First-principles data

| crystal | symmetry | system | functional | result | experiment |
|---|---|---|---|---|---|
| Fe₃Al | No. 139 | - | GGA-PBEsol | lattice parameter a 3.990 angstrom; c 11.39 angstrom; mass per unit volume 7.124 g/cc; mean nearest-neighbour (NN) spacing 2.446 angstrom; minimum nearest-neighbour distance 2.441 angstrom | Fe3Al (Fm-3m): density 6.7 g/cm³ |
| Mg₂Ir₂Si | No. 127 | neutral Si vacancy defect (Vac_Si), supercell of 40 atoms | revTPSS | mean density of states in a window of roughly ±0.4 eV centred on EF 0.318 states/eV per atom | - |
| Mg₂AgGaSe₄ | No. 121 | - | PET-OMat-S (machine-learned potential) | average volume per atom 26.3 Å^3/atom | - |
| MgCu2SiSSe3 | Cm | (010) surface, 11.9 Å film | GGA-PBEsol | theoretical energy gap 1.57 eV | - |